RPBE ΔSCF on r2SCAN+rVV10 geometries run on pristine molybdenum (110) substrate, surface Mo atom (bonded to H and 10 Mo, and to C of the adsorbate; level with the adsorbate-free surface's top heavy atom) beside reacted Hf(MeCp)2Me(OMe) (rearranged), at a coverage of 0.65/nm² (remark: its lab check passed, but had no case like this; other products may be lower) finished: binding energy of the Mo 3d5/2 photoemission line (zero at the Fermi level, calibrated using one measured line) = 227.72 eV, EB(Mo 3d5/2) − EB(substrate Mo 3d5/2) = -0.17 eV